{"compound": "Fe3Al (triiron aluminide)", "space_group": "I4/mmm", "method": "r2SCAN", "theoretical VBM–CBM gap [eV]": 0.0, "measured": "Fe3Al (Fm-3m): band gap = 0 eV (metallic, no gap)"}
{"compound": "Ag4In4Se3S5", "space_group": "P1", "method": "HSE06", "theoretical VBM–CBM gap [eV]": 1.5}
{"compound": "ZrCuGa", "space_group": "F-43m", "system": "(110) surface, 6.3 Å film", "method": "LDA", "theoretical VBM–CBM gap [eV]": 0.0}
{"compound": "Hf2Ti2Se5Te3", "space_group": "Pm", "system": "2D sheet, number of layers: 3", "method": "r2SCAN", "theoretical VBM–CBM gap [eV]": 0.0}
{"compound": "RuCo2Ni2", "space_group": "C2/m", "system": "(100)-oriented surface, 10.8 Å thick", "method": "AM05", "theoretical VBM–CBM gap [eV]": 0.0}
{"compound": "Hf2VN3", "space_group": "P-3m1", "system": "(10-10) surface, 8.1 Å film", "method": "r²SCAN+SOC", "remark": "doubtful", "theoretical VBM–CBM gap [eV]": 0.0}
{"compound": "Ti4Pd4Au3", "space_group": "I4/mmm", "system": "(001)-oriented surface, 15.7 Å thick", "method": "r²SCAN+SOC", "theoretical VBM–CBM gap [eV]": 0.0}
{"compound": "Y3GaO", "space_group": "Cmcm", "method": "r²SCAN+rVV10", "theoretical VBM–CBM gap [eV]": 0.0}
{"compound": "VNi3", "space_group": "Pmmn", "system": "(100)-oriented surface, 6.1 Å thick", "method": "HSE06", "theoretical VBM–CBM gap [eV]": 0.0}
{"compound": "Ti3Zn2O", "system": "(001) slab, around 8 Å in thickness, indices relative to the ordered structure's axes", "method": "PBEsol+DMFT", "theoretical VBM–CBM gap [eV]": 0.0}
{"compound": "CaAg4ZnGa2", "space_group": "R-3m", "method": "HISS", "theoretical VBM–CBM gap [eV]": 0.0}
{"compound": "Ir4CuGa3", "space_group": "I4/mmm", "system": "(100)-oriented surface, 4.2 Å thick", "method": "HSE06", "theoretical VBM–CBM gap [eV]": 0.0}
{"compound": "Ni2V2O7 (nickel(II) pyrovanadate)", "space_group": "C2/m", "method": "PBEsol", "theoretical VBM–CBM gap [eV]": 0.4}
{"compound": "BaAu2SnS4", "space_group": "I222", "system": "(010)-oriented surface, 3.8 Å thick", "method": "HISS", "theoretical VBM–CBM gap [eV]": 3.3}
{"compound": "MgAlGaGeN4", "space_group": "Ima2", "method": "LC-ωPBE", "theoretical VBM–CBM gap [eV]": 7.5}
{"compound": "Ru2Si", "space_group": "C2/m", "system": "(001)-oriented surface, 10.8 Å thick", "method": "HSE12s", "theoretical VBM–CBM gap [eV]": 0.0}
{"compound": "Ba2Sc2Sb2P", "space_group": "I4/mmm", "method": "HSE06", "theoretical VBM–CBM gap [eV]": 0.0}
{"compound": "Zn3CdSSe2Te", "space_group": "Ima2", "method": "HSE06", "theoretical VBM–CBM gap [eV]": 1.5}
{"compound": "WGeAs", "space_group": "C2/m", "method": "HSE06", "theoretical VBM–CBM gap [eV]": 0.0}
{"compound": "Fe6Co2Pt", "space_group": "Immm", "method": "PBEsol", "theoretical VBM–CBM gap [eV]": 0.0}
{"compound": "MoNiAs", "space_group": "P-62m", "system": "(10-10)-oriented surface, 15.5 Å thick", "method": "HSE06", "theoretical VBM–CBM gap [eV]": 0.0}
{"compound": "Zr3ZnO", "space_group": "Cmcm", "system": "(110)-oriented surface, 12.9 Å thick", "method": "PBEsol", "theoretical VBM–CBM gap [eV]": 0.0}
{"compound": "Ag5Cu3", "space_group": "I4mm", "system": "(100)-oriented surface, 3.9 Å thick", "method": "HSE06", "theoretical VBM–CBM gap [eV]": 0.0}
{"compound": "In2Ga6Se7S", "space_group": "Cm", "system": "2D sheet, 1 ML", "method": "HSE06+D3", "theoretical VBM–CBM gap [eV]": 2.7}